{"compound": "MgS2O6F2", "space_group": "P-3, trigonal", "method": "r2SCAN+rVV10", "rate of change of the band gap with pressure [meV/GPa]": 83.8, "computed ∂Eg/∂(ln V) [eV]": -1.87, "computed rate of change of the minimum vertical gap with the natural logarithm of volume [eV]": -3.48, "B [GPa]": 22.3}
{"compound": "Y3ONS2", "space_group": "C2/m", "method": "r2SCAN", "rate of change of the band gap with pressure [meV/GPa]": -29.4, "computed ∂Eg/∂(ln V) [eV]": 2.59, "computed rate of change of the minimum vertical gap with the natural logarithm of volume [eV]": 2.98, "B [GPa]": 87.9}
{"compound": "Ca3LaP3", "space_group": "P2_13, cubic", "method": "r2SCAN", "rate of change of the band gap with pressure [meV/GPa]": -31.5, "computed ∂Eg/∂(ln V) [eV]": 1.71, "computed rate of change of the minimum vertical gap with the natural logarithm of volume [eV]": 1.71, "B [GPa]": 54.4}
{"compound": "NaMg(SO4)F", "space_group": "C2/c", "method": "r2SCAN", "rate of change of the band gap with pressure [meV/GPa]": 99.2, "computed ∂Eg/∂(ln V) [eV]": -6.49, "computed rate of change of the minimum vertical gap with the natural logarithm of volume [eV]": -6.49, "B [GPa]": 65.4}
{"compound": "Ba2IrH5", "space_group": "I4mm, tetragonal", "method": "r2SCAN", "rate of change of the band gap with pressure [meV/GPa]": 2.2, "computed ∂Eg/∂(ln V) [eV]": -0.09, "computed rate of change of the minimum vertical gap with the natural logarithm of volume [eV]": -0.09, "B [GPa]": 38.6}
{"compound": "CaBiO3", "space_group": "R3, rhombohedral", "method": "r2SCAN", "rate of change of the band gap with pressure [meV/GPa]": 28.2, "computed ∂Eg/∂(ln V) [eV]": -2.81, "computed rate of change of the minimum vertical gap with the natural logarithm of volume [eV]": -3.08, "B [GPa]": 99.6}
{"compound": "MgNi2O4", "space_group": "I4_1/a, tetragonal", "method": "r2SCAN+U", "rate of change of the band gap with pressure [meV/GPa]": 5.8, "computed ∂Eg/∂(ln V) [eV]": -1.02, "computed rate of change of the minimum vertical gap with the natural logarithm of volume [eV]": -1.43, "slope of ln(magnetic moment) vs. ln(volume)": 0.99, "B [GPa]": 177}
{"compound": "SrAl4Te7", "space_group": "Pmn2_1, orthorhombic", "method": "r2SCAN+rVV10", "rate of change of the band gap with pressure [meV/GPa]": -240, "computed ∂Eg/∂(ln V) [eV]": 4.31, "computed rate of change of the minimum vertical gap with the natural logarithm of volume [eV]": 4.26, "B [GPa]": 18.0}